- gallium mononitride (GaN), Mn_Ga-H_i associate, charge +1, spin 2, about Cs symmetry, nucleus: Ga with 4 N at 1.94 to 1.97 Å, 3.34 Å from the atom with the most spin, mean of 2 alike: HSE06 (remark: the isotropic part lacks core polarization) ⁶⁹Ga principal hyperfine coupling constant (smallest in magnitude) 19.9 MHz, ⁶⁹Ga principal hyperfine coupling constant (second largest in magnitude) 20.0 MHz, principal value of A(⁶⁹Ga) with the greatest magnitude 23.5 MHz